At the rev-vdW-DF2//r2SCAN+rVV10 level, the reaction [C5H8O2]H* + RuO4 → [C5H8O2]ORuO2(OH)* at a full inhibitor layer of pivalic acid (bound by tBuCOOH + NH2* → C5H9O2* + NH3; 3.4 per nm²) on amorphous Si3N4, surface groups: 4.3 NH2/nm² + 4.3 NH/nm² (1.16 nm² cell) (remark: not checked against measurements; an unconfirmed saddle; its edge-sharing tetrahedra may be unusually reactive; its electronic state is in doubt; one patch of a glass that a learned potential made; the slab has a lower form) shows a transition-state energy relative to the adsorbed state of 1.26 eV.

According to HSE06, an Au interstitial defect in low quartz (silicon(IV) oxide) (net spin 1 μB at charge 0 and 0 μB at charge -1, in a metastable form at charge 0) (remark: one charge is never the lowest (negative U); such values missed their lab check) has a reorganization energy in charge state 0, from the optimized geometry of charge state -1 of 0.95 eV, a Huang–Rhys S of the final charge state 0 after a vertical transition at the geometry of charge state -1 of 28, a ħω_eff, charge state q = 0, along the 0/-1 configuration coordinate of 25 meV, a reorganization energy in charge state -1, from the optimized geometry of charge state 0 of 1.02 eV, a Huang–Rhys S of the final charge state -1 after a vertical transition at the geometry of charge state 0 of 30 and a ħω_eff, charge state q = -1, along the 0/-1 configuration coordinate of 25 meV.

According to HSE06, rutile-type osmium(IV) oxide (r2SCAN structure) has a ⟨vF⟩ of 6.08 ×10⁵ m/s.

At the r2SCAN+rVV10 level, wurtzite GaN alloyed with Sc at 16.7% of the cation sites ((0001) film at -1% biaxial strain, one quasi-random Ga40Sc8N48 cell) shows a density ρ of 5.686 g/cc, an effective polar optical phonon frequency in the plane normal to c of 559 cm-1 and an effective polar phonon frequency parallel to c of 518 cm-1.